Computed values

A surface Al atom (bonded to 3 O, and to C of the adsorbate; 0.1 Å below the adsorbate-free surface's top heavy atom) beside reacted InMe3 (split into C2H6In (on O) and CH3 (on Al)) on bare a-Al₂O₃ (surface coverage 0.90 nm⁻²) was studied in r²SCAN+rVV10 (remark: one small patch, and a learned potential made the glass; other products may be lower), where its shortest Al-O bond distance equals 1.76 Å, its maximum Al–O bond length equals 1.83 Å and its distance from surface Al to the bonded C atom of the adsorbate equals 1.97 Å.